Formula & Space group & Case & Theory & Largest Hf–ligand distance in the first coordination shell [Å] & ΔV/V_0 [%] \\
\hline
HfO2 & Pca21 & at 2.5 GPa & r2SCAN & 2.214 & -1.054 \\